r²SCAN+rVV10 run on Br2Cl4ScTb(110) (No. 102) finished: adsorption energy of CO calculated with this run's functional = -0.74 eV